Simulation summary

At the harmonic transition-state theory on optB88-vdW//rev-vdW-DF2 level, the transfer of one chlorine atom from SiH2Cl2* to the surface, leaving SiH2Cl*, on CoSi(100) (Co/Si-terminated, 3.4 preadsorbed CH2CHCH2/nm²) (slab area 1.17 × 10⁻¹⁴ cm² per cell) (remark: the same calculation in rev-vdW-DF2 missed its lab check on clean surfaces' barriers; the saddle has no imaginary mode on a rigid slab; the layer rearranges into a higher form than its reference, and a lower one may exist) shows a common logarithm of the reaction probability per surface collision from the gas phase at 300 °C, layer blocking not included of -0.2.
According to harmonic transition-state theory on RPBE//rev-vdW-DF2, the reaction HCOOH* → HCOO* + H* on Mo(110) precovered with 10.7 CO per nm² (1.12 nm² cell) (remark: any barrier to entering the layer is left out) has a common logarithm of the reaction probability per surface collision from the gas phase at 300 °C, layer blocking not included of -18.4.
According to harmonic transition-state theory on r2SCAN+rVV10//rev-vdW-DF2, the reaction Ir(CH2CHCHCH2)(Cp)* → Ir(Cp)* + CH2CHCHCH2* on Ir(211) precovered with 7.7 NH per nm² (slab area 1.82 × 10⁻¹⁴ cm² per cell) (remark: the same calculation in rev-vdW-DF2 missed its lab check on clean surfaces' barriers; the barrier may be too high, as the path starts above the reactants' lowest state; any barrier to entering the layer is left out; may be too fast, as any rise to the separated fragments isn't counted) has a common logarithm of the reaction probability per surface collision from the gas phase at 300 °C, layer blocking not included of 0.0.
At the harmonic transition-state theory on r2SCAN+rVV10//rev-vdW-DF2 level, SiHCl3* dissociation to SiCl3* + H* over Cl-precovered (10.3 nm⁻²), Si-terminated C54-TiSi2(111) (slab area 1.36 × 10⁻¹⁴ cm² per cell) (remark: the same calculation in rev-vdW-DF2 missed its lab check on clean surfaces' barriers; the layer has a lower arrangement that the search missed; the barrier may be too high, as the path starts above the reactants' lowest state; the surface itself rearranges; counts from the reactant's rearranged layer; the top may be too high, as its layer is in a higher form than the reactant's; may include a further rebuilding of the surface; a lower path, on which other bonds change too, may exist; may be too fast, as any rise to the separated fragments isn't counted) shows a common logarithm of the reaction probability per surface collision from the gas phase at 300 °C, layer blocking not included of -16.4.
At the harmonic transition-state theory on RPBE//rev-vdW-DF2 level, the reaction Ni(iPr-amd)2* → Ni(iPr-amd)* + iPr-amd* on Al/Ni-terminated NiAl(110) precovered with 7.3 CH3 per nm² (1.64 nm² cell, iPr-amd: N,N'-diisopropylacetamidinate) (remark: the barrier may be too high, as the path starts above the reactants' lowest state; only an estimate, as no saddle converged; may be too fast, as any rise to the separated fragments isn't counted) shows a common logarithm of the reaction probability per surface collision from the gas phase at 300 °C, layer blocking not included of -48.3.
At the harmonic transition-state theory on RPBE//rev-vdW-DF2 level, the reaction Ti(CH3)Cl3* → Ti(CH2)Cl3* + H* on Al-terminated γ-TiAl(110) precovered with 8.8 Cl per nm² (slab area 1.37 × 10⁻¹⁴ cm² per cell) (remark: the layer has a lower arrangement that the search missed; the surface itself rearranges; counts from the reactant's rearranged layer; the search may have missed a lower arrangement of the layer; may include a further rebuilding of the surface; the layer is metastable; may be too fast, as any rise to the separated fragments isn't counted) shows a common logarithm of the reaction probability per surface collision from the gas phase at 300 °C, layer blocking not included of -24.7.
According to harmonic transition-state theory on rev-vdW-DF2, the reaction Cu(hfac)(cod)* → Cu(cod)* + hfac* on Al-terminated θ-CuAl2(001) precovered with 1.6 CH3CH(CH2)CH3 per nm² (1.83 nm² cell, cod: 1,5-cyclooctadiene, hfac: hexafluoroacetylacetonate) (remark: this method missed its lab check on clean surfaces' barriers; the layer has a lower arrangement that the search missed; the layer rearranges into a lower form than its reference; no saddle was found on the path; may be too fast, as any rise to the separated fragments isn't counted) has a common logarithm of the reaction probability per surface collision from the gas phase at 300 °C, layer blocking not included of 0.0.
According to harmonic transition-state theory on r2SCAN+rVV10//rev-vdW-DF2, the reaction Ru(EtCp)2* → Ru(EtCp)* + (EtCp)* on Ru(0001) precovered with 3.8 CO per nm² (slab area 1.59 × 10⁻¹⁴ cm² per cell) (remark: the same calculation in rev-vdW-DF2 missed its lab check on clean surfaces' barriers; any barrier to entering the layer is left out; the saddle is mainly another motion than the bond's breaking; may be too fast, as any rise to the separated fragments isn't counted) has a common logarithm of the reaction probability per surface collision from the gas phase at 300 °C, layer blocking not included of 0.0.
At the harmonic transition-state theory on optB88-vdW//rev-vdW-DF2 level, O3* → O2* + O* on Rh(211) precovered with 7.5 O/nm² (slab area 1.07 × 10⁻¹⁴ cm² per cell) (remark: the same calculation in rev-vdW-DF2 missed its lab check on clean surfaces' barriers; the layer rearranges into a higher form than its reference, and a lower one may exist; any barrier to entering the layer is left out; no saddle, as the path falls straight to the products) shows a common logarithm of the reaction probability per surface collision from the gas phase at 300 °C, layer blocking not included of 0.0.
At the harmonic transition-state theory on RPBE//rev-vdW-DF2 level, the reaction Si3H8* → SiH3SiH2SiH2* + H* on Si-terminated CoSi2(111) precovered with 0.7 iPr-dad per nm² (1.49 nm² cell, iPr-dad: 1,4-diisopropyl-1,4-diazabutadiene) shows a common logarithm of the reaction probability per surface collision from the gas phase at 300 °C, layer blocking not included of -12.0.
At the harmonic transition-state theory on optB88-vdW//rev-vdW-DF2 level, the elementary step NbCl5* → NbCl4* + Cl* on the Si termination of NbSi2(10-12) at 5.2 nm⁻² I precoverage (slab area 1.53 × 10⁻¹⁴ cm² per cell) (remark: the same calculation in rev-vdW-DF2 missed its lab check on clean surfaces' barriers; any barrier to entering the layer is left out; only an estimate, as no saddle converged; may be too fast, as any rise to the separated fragments isn't counted) shows a common logarithm of the reaction probability per surface collision from the gas phase at 300 °C, layer blocking not included of 0.0.
At the harmonic transition-state theory on RPBE//rev-vdW-DF2 level, the elementary step SiH3N(CH3)2* → SiH2N(CH3)2* + H* on TaSi2(10-12) (Si termination) with CH3O pre-adsorbed at 7.9 per nm² (slab area 1.53 × 10⁻¹⁴ cm² per cell) (remark: the layer has a lower arrangement that the search missed; the surface itself rearranges; counts from the reactant's rearranged layer; the top may be too high, as its layer is in a higher form than the reactant's; the search may have missed a lower arrangement of the layer; may include a further rebuilding of the surface; may be too fast, as any rise to the separated fragments isn't counted) shows a common logarithm of the reaction probability per surface collision from the gas phase at 300 °C, layer blocking not included of -32.9.
According to harmonic transition-state theory on r2SCAN+rVV10//rev-vdW-DF2, dissociation of adsorbed Si3H8 into adsorbed SiH3SiH2 and SiH3 on the Si-terminated (112) surface of tetragonal WSi2 carrying 6.4 Br atoms per nm² (slab area 1.24 × 10⁻¹⁴ cm² per cell) (remark: the same calculation in rev-vdW-DF2 missed its lab check on clean surfaces' barriers; the layer has a lower arrangement that the search missed; the surface itself rearranges; the layer rearranges into a higher form than its reference, and a lower one may exist; DFT didn't follow the whole path) has a common logarithm of the reaction probability per surface collision from the gas phase at 300 °C, layer blocking not included of -17.3.
At the harmonic transition-state theory on r2SCAN+rVV10//rev-vdW-DF2 level, *Al(CH3)3 decomposition to *Al(CH3)2 + *CH3 over the Al-terminated (110) facet of Al3Ti already covered by 17.9 Ti adatoms per nm² (slab area 1.4 × 10⁻¹⁴ cm² per cell) (remark: the same calculation in rev-vdW-DF2 missed its lab check on clean surfaces' barriers; the surface itself rearranges; the program warned about an electronic state; no saddle was found on the path) shows a reactive sticking coefficient at 300 °C (log10) of 0.0.